First-principles data

## C6H8N2S4 (P21/c)
r2SCAN+rVV10 results
average QTAIM atomic volume of C: 8.7 Å³
average QTAIM atomic volume of H: 5.9 Å³
average QTAIM atomic volume of N: 14.5 Å³
average QTAIM atomic volume of S: 25.1 Å³

## Ba6PdCu (P-31c)
DFT-r2SCAN results
elastic shear modulus: 6.5 GPa
Young's modulus (Y): 16.5 GPa
Poisson ratio: 0.27
mass density: 3.98 g/cc
hydrostatic bulk modulus: 12.2 GPa
universal anisotropy index (5G_V/G<sub>R</sub> + K<sub>V</sub>/K<sub>R</sub> − 6): 0.33

## intermetallic SrLa<sub>2</sub>Zn<sub>6</sub> (P6/mmm, hexagonal)
DFT-r2SCAN results
elastic tensor component C<sub>11</sub>: 97.7 GPa
elastic tensor component C<sub>12</sub>: 42.9 GPa
elastic tensor component C<sub>13</sub>: 36.6 GPa
elastic tensor component C<sub>33</sub>: 51.6 GPa
elastic tensor component C<sub>44</sub>: 9.3 GPa

## lithium cobalt manganese oxide Li<sub>3</sub>CoMnO<sub>5</sub> (C2/m, monoclinic)
r2SCAN+U results
Co 3d electron count per atom (filled states): 7.2
cobalt 3d band centre (filled states only, valence band top at zero): -2.03 eV
Mn 3d electron count per atom (filled states): 4.8
manganese 3d band centre (filled states only, valence band top at zero): -4.06 eV
O 2p electron count per atom (filled states): 5.1
oxygen 2p band centre (filled states only, valence band top at zero): -3.00 eV

## manganese indium protactinium oxide MnInPaO<sub>6</sub> (P312, trigonal)
r2SCAN+U results
Néel temperature T<sub>N</sub>: 3.1 K
molecular-field ordering temperature: 5.5 K
Curie–Weiss temperature: -12 K
magnon band width: 1.5 meV
highest magnon speed: 1.1 km/s
spin-wave velocity along the slowest direction: 0.32 km/s

## Mg5Bi (Pmmn)
DFT-r2SCAN results
plasma frequency ω<sub>p</sub>: 5.36 eV
root-mean-square Fermi velocity: 8.16 ×10⁵ m/s
figure of merit ρ<sub>0λ</sub>: 14.6 ×10⁻¹⁶ Ω m²
lowest plasma frequency ω<sub>p</sub>: 4.92 eV
largest intraband plasma frequency: 5.78 eV
resistivity scaling figure of merit ρλ for the best axis: 12.4 ×10⁻¹⁶ Ω m²

## copper magnesium zinc sulfide CuMgZn<sub>2</sub>S<sub>4</sub> (I-42m, tetragonal)
DFT-r2SCAN results
unscreened Drude plasma energy: 2.03 eV
lowest bare plasma energy over all polarisations: 1.92 eV
energy of the lowest plasmon mode: 1.11 eV
transparency window width above the plasmon energy: 0.00 eV
solar absorptance at zero transmittance: 80 %
VLT (10 nm film): 90 %

## intermetallic Mn<sub>2</sub>FeIr (I-4m2, tetragonal)
DFT-r2SCAN results
remark: metallic, and in good metals electrons carry most of the heat
bulk modulus divided by modulus of rigidity: 1.89
longitudinal wave speed c<sub>L</sub>: 4.93 km/s
sound velocity v<sub>T</sub> (shear mode): 2.74 km/s
mean sound speed: 3.05 km/s
Debye temperature T<sub>D</sub>: 382 K
κ<sub>min</sub>: 1.0 W/mK

## MnFePtGa (Imm2)
DFT-r2SCAN results
enthalpy of formation: -0.37 eV/atom

## intermetallic Pd<sub>4</sub>Pt<sub>2</sub>Au (C2/m, monoclinic)
DFT-r2SCAN results
volume: 15.4 A^3/atom

## intermetallic Ba<sub>2</sub>Ir<sub>2</sub>Sn (C2/c, monoclinic)
DFT-r2SCAN results
density of states at the Fermi level with spin-orbit coupling: 0.15 per eV per atom

## intermetallic SrRh<sub>4</sub>Sn<sub>2</sub> (P4<sub>2</sub>/mnm, tetragonal)
DFT-r2SCAN results
interband part of Im ε(ω) at a photon energy of 0.5 eV: 41
interband part of Im ε(ω) at a photon energy of 0.75 eV: 39
interband part of Im ε(ω) at a photon energy of 1 eV: 36
interband part of Im ε(ω) at a photon energy of 1.25 eV: 33
interband part of Im ε(ω) at a photon energy of 1.5 eV: 35
interband part of Im ε(ω) at a photon energy of 2 eV: 23